DFT results

ordered Hf0.5Ti0.5O2 (space group I41md, #109), +1.5% biaxial strain in the (001) plane by DFT-PBE → mean atomic volume 12.0 Å³ per atom
RhCo2 (space group P-3m1, #164), +2% biaxial strain in the (0001) plane by DFT-PBEsol → mean atomic volume 12.0 Å³ per atom